Calculated properties

Within HSE06 on r2SCAN geometries, slip by 1/2[1-10] on the (111) plane in indium(III) arsenide [F-43m] (on the shuffle plane, electron density ne = 10×10²⁰ /cm³ (free carriers)) (remark: not checked against measurements; the cell has little or no gap) is found to have an unstable SFE with out-of-plane relaxation only of 713 mJ/m². Within PBEsol + Boltzmann transport with a constant mean free path, Mn5Si3-type Y5Si3 (structure optimized with r2SCAN) (remark: not checked against measurements) is found to have a Δρ⊥/ρ0 (orbital, averaged over three axes, Bλ = 100 T·nm) of 2.4 %, a Δρ⊥/ρ0 (orbital, averaged over three axes, Bλ = 1000 T·nm) of 40 %, a longitudinal orbital magnetoresistance Δρ/ρ at Bℓ = 100 T nm, averaged over three axes of 0.97 % and a longitudinal orbital magnetoresistance Δρ/ρ at Bℓ = 1000 T nm, averaged over three axes of 12 %. Within r2SCAN+rVV10, O-deficient, La-doped monoclinic Hf0.5Zr0.5O2 (P21/c), 18.8% of cation sites holding La and 4.69% of O sites empty for charge neutrality (fully relaxed Hf13Zr13La6O61 supercell, one special quasi-random structure) (remark: not checked against measurements) is found to have a shortest pseudocubic lattice parameter of 5.232 Å, an intermediate pseudo-cubic cell parameter of 5.259 Å and a maximum pseudocubic lattice parameter of 5.378 Å. CCHCHC(C)C* → CCHCHCC* + C* on Ru(0001) was studied in RPBE//rev-vdW-DF2 (remark: not checked against measurements), where its reaction energy E_rxn, non-interacting separate adsorbates equals -0.24 eV.